First-principles data

According to r²SCAN, the (201) surface of FeAlN2 [P-4m2] (remark: may be polar) has a surface energy σ of 2.2 J/m².

According to r²SCAN, the (101) surface of Ti2Ni2Sn [P42/mnm] (another cut, no spin) has a surface energy σ of 1.9 J/m².

At the r²SCAN level, the (112) surface of Cs4VSe4 [P-421c] (remark: perhaps lowered by a distortion) shows a surface energy σ of 0.2 J/m².

According to r²SCAN, the tetragonal DyCo₂B₂ (001) surface [I4/mmm, no. 139] (no spin) has a surface energy σ of 2.0 J/m².

According to r²SCAN, the (101) surface of NaLiTlSb [P4/nmm] has a surface energy σ of 0.3 J/m².

At the r²SCAN level, a TaNb<sub>6</sub>Al(100) slab [I4/mmm] shows a surface energy σ of 2.4 J/m².

At the r2SCAN+U+rVV10 level, a (311)-oriented surface of monoclinic CuCON₂BF₄ [Cm] shows a surface energy σ of 0.1 J/m².

At the r²SCAN level, the (203) surface of SrCaF [P4/nmm] shows a surface energy σ of 0.5 J/m².

At the r2SCAN+rVV10 level, a MgBr<sub>2</sub>·6H<sub>2</sub>O(010) slab [C2/m] shows a surface energy σ of 0.2 J/m².

At the r2SCAN+rVV10 level, the (118) surface of Ge3SiS8 [P-4m2] shows a surface energy σ of 0.7 J/m².

At the r2SCAN+rVV10 level, a Mo<sub>3</sub>Sb<sub>4</sub>AsTe<sub>2</sub>(211) slab [I4/mmm] shows a surface energy σ of 1.3 J/m².

According to r²SCAN, a BeCdZn<sub>2</sub>P<sub>4</sub>(010) slab [Pc] has a surface energy σ of 0.7 J/m².

At the r2SCAN+rVV10 level, a BaNb<sub>2</sub>O<sub>6</sub>(110) slab [Pbam] shows a surface energy σ of 1.1 J/m².

At the r2SCAN+rVV10 level, the (10-14) surface of KCd4P3 [R-3m] shows a surface energy σ of 0.5 J/m².

At the r2SCAN+rVV10 level, a HBO(031) slab [Pmmn] (remark: perhaps lowered by a distortion) shows a surface energy σ of 0.1 J/m².

At the r²SCAN level, a LiBa<sub>2</sub>GaP<sub>2</sub>S(107) slab [I-4m2] (remark: may be polar) shows a surface energy σ of 0.6 J/m².

According to r2SCAN+rVV10, a SnS(310) slab [P2<sub>1</sub>3] has a surface energy σ of 0.4 J/m².

According to r²SCAN, the (210) surface of CuAlS2 [Pna21] has a surface energy σ of 0.7 J/m².

At the r2SCAN+rVV10 level, a NbON(100) slab [Pca2<sub>1</sub>] shows a surface energy σ of 1.7 J/m².

At the r²SCAN level, a Li<sub>5</sub>AgSb<sub>2</sub>(101) slab [P-4m2] shows a surface energy σ of 0.5 J/m².

At the PBEsol level, the (110) surface of Ta4NbRe3 [P4/mmm] shows a surface energy σ of 3.2 J/m².

According to r²SCAN, a Nb<sub>5</sub>Se<sub>4</sub>(310) slab [I4/m] has a surface energy σ of 0.7 J/m².

At the r2SCAN+rVV10 level, a Rb<sub>2</sub>GeBr<sub>6</sub>(211) slab [Fm-3m] shows a surface energy σ of 0.2 J/m².

At the r²SCAN level, the (110) surface of TaMoRe2 [Fm-3m] shows a surface energy σ of 3.0 J/m².